| formula | symmetry | system | theory | remark | result |
|---|---|---|---|---|---|
| Cd₅S₃SeTe | Imm2 | (100) facet, d_slab = 8.5 Å | HSE | - | mean distance to the closest neighbouring atom 2.540 angstrom; film thickness t from the outermost nuclear positions 7.537 angstrom; min. internuclear distance 2.483 angstrom |
| AgP3O8 | C2/m | (110) surface, 8.2 Å film | HSE | - | mean distance to the closest neighbouring atom 1.565 angstrom; film thickness t from the outermost nuclear positions 6.343 angstrom; min. internuclear distance 1.449 angstrom |
| VNb2TaO8 | Imm2 | (010) surface, 6.8 Å film | r²SCAN | not the ground state | mean distance to the closest neighbouring atom 1.930 angstrom; film thickness t from the outermost nuclear positions 6.280 angstrom; min. internuclear distance 1.850 angstrom |
| CdHgZn₂Te₄ | Cm | (010) facet, d_slab = 6.6 Å | HSE | - | mean distance to the closest neighbouring atom 2.665 angstrom; film thickness t from the outermost nuclear positions 4.993 angstrom; min. internuclear distance 2.583 angstrom |
| Ta2Ru3Al | P4/mmm | (110) surface, 8.8 Å film | r²SCAN | - | mean distance to the closest neighbouring atom 2.597 angstrom; film thickness t from the outermost nuclear positions 6.843 angstrom; min. internuclear distance 2.503 angstrom |
| Hf₂TiCrC₄ | C2/m | (010) facet, d_slab = 7.8 Å | GGA-PBEsol | - | mean distance to the closest neighbouring atom 2.025 angstrom; film thickness t from the outermost nuclear positions 6.259 angstrom; min. internuclear distance 1.876 angstrom |
| strontium disulfide | C2/c | (010) facet, d_slab = 6.7 Å | HSE | - | mean distance to the closest neighbouring atom 2.379 angstrom; film thickness t from the outermost nuclear positions 5.383 angstrom; min. internuclear distance 2.108 angstrom |
| Pd₃AuZn | C2/c | (001) facet, d_slab = 6.8 Å | r²SCAN | - | mean distance to the closest neighbouring atom 2.702 angstrom; film thickness t from the outermost nuclear positions 4.752 angstrom; min. internuclear distance 2.645 angstrom |
| CaAgGe₂ | - | (010)-cut slab, ca. 8 Å thick, in the ordered crystal's own setting, outermost Ag sites occupied by Au | GGA-PBEsol | - | mean distance to the closest neighbouring atom 2.661 angstrom; out-of-plane distance between the outermost atoms 6.800 angstrom; nearest-neighbor distance between a substituted site and the rest of the film 2.536 angstrom |
| Sr₃Al₂Si₂ | Immm | (010) facet, d_slab = 7.1 Å | r²SCAN | - | mean distance to the closest neighbouring atom 2.825 angstrom; film thickness t from the outermost nuclear positions 5.363 angstrom; min. internuclear distance 2.471 angstrom |
| PtSbSe | P3m1 | (112̄0) facet, d_slab = 7.8 Å | r²SCAN | - | mean distance to the closest neighbouring atom 2.526 angstrom; film thickness t from the outermost nuclear positions 6.819 angstrom; min. internuclear distance 2.438 angstrom |
| Ca₂AuN | Cmcm | (110) facet, d_slab = 3.4 Å | r²SCAN | - | mean distance to the closest neighbouring atom 2.332 angstrom; film thickness t from the outermost nuclear positions 3.181 angstrom; min. internuclear distance 2.098 angstrom |